Compound & Symmetry & Functional & Static permittivity \\
\hline
arsenopyrite-type RuSbS & - & r2SCAN meta-GGA & 26.8 \\
K$_2$LiVO$_4$ & I$\bar{4}$, tetragonal & r2SCAN meta-GGA & 8.9 \\
lead chloride fluoride & Pnma, orthorhombic & HSE06 hybrid DFT & 36.6 \\
erbium vanadate & I4$_1$/a, tetragonal & r2SCAN meta-GGA & 15.5 \\
copper(I) tetracyanoborate & P$\bar{4}$3m, cubic & r2SCAN meta-GGA & 3.3 \\
Mg$_2$NbN$_3$ & Cm, monoclinic & r2SCAN meta-GGA & 42.6 \\
Cs6W2MoO12 & C2/m & r2SCAN meta-GGA & 6.5 \\
LiScTe$_2$ & P3m1, trigonal & r2SCAN+rVV10 & 14.8 \\